{"formula": "Rh2CdIn3", "sg": "Fmmm, #69", "xc": "mBEEF", "mean atomic volume [Å^3/atom]": 21}
{"formula": "BaSrZnGe", "sg": "R3m, #160", "xc": "PBEsol", "remark": "without LO-TO splitting", "maximum zone-center phonon frequency (no LO-TO splitting) [cm-1]": 222}
{"formula": "MnFeAl2", "sg": "P4/mmm, #123", "xc": "MACE-MPA-0 (machine-learned potential)", "G_H [GPa]": 73.41, "Hill-averaged Young's modulus [GPa]": 183.7, "c11 [GPa]": 178.4, "c12 [GPa]": 95.47, "c13 [GPa]": 105.0, "c33 [GPa]": 143.2}
{"formula": "YZr2Au", "sg": "P4mm", "case": "on the lattice of YZr2Ni", "xc": "PBEsol", "product of resistivity and electron mean free path in the ab plane [10⁻¹⁶ Ω m²]": 11.26, "ρλ along the c-axis [10⁻¹⁶ Ω m²]": 15.02}
{"formula": "BeHg2Te3", "sg": "Cmc21, #36", "xc": "r²SCAN", "remark": "without LO-TO splitting", "maximum zone-center phonon frequency (no LO-TO splitting) [cm-1]": 433}
{"formula": "Cd2Zr3O8", "sg": "C2/m, #12", "xc": "PBEsol", "Debye temperature from elastic wave velocities [K]": 347.0}
{"formula": "SrCaBiI", "sg": "R3m, #160", "xc": "PBEsol", "bulk modulus K [GPa]": 24}
{"formula": "K2Pt3Te4", "sg": "Fmmm, #69", "xc": "r2SCAN+rVV10+SOC", "remark": "doubtful: it relaxed to a cell whose proportions differ from the given one's by over 8%", "calculated energy gap [eV]": 0.6}